Computed values

Formula & System & Functional & Remark & Segregation energy, E_seg, with the solute at an interstitial site in bulk IrAl as reference (negative for attraction) [eV] \\
\hline
interstitial B at the coincidence interface of IrAl(110) with O-terminated α-quartz SiO2(0001) & most stable interstitial site, one solute atom per 1.27 nm², matched at 10:6 surface cells, rotated by 0°, SiO2 strained by 1.4% and -0.6% & r2SCAN & not checked against measurements; an idealized interface, with no sites tried inside the SiO2; the partner has distorted; the host has moments that may be an artifact & -5.89 \\